Within r2SCAN + T-matrix, oxygen vacancies in ZnInGaO4 (R3m, no. 160) (ordered model, O site coordinated by 1 Zn and 3 In, charge state +2) (remark: not checked against measurements; the defect's scattering is probably a little low; a charged defect's resonance can depend on the cell's size; the real, disordered material conducts heat much less well; a lower structure may have been missed; this charge state may not be the stable one) is found to have a frequency of the lowest phonon-scattering resonance, sharp or broad, determined from scattering phase shifts of 2.3 THz.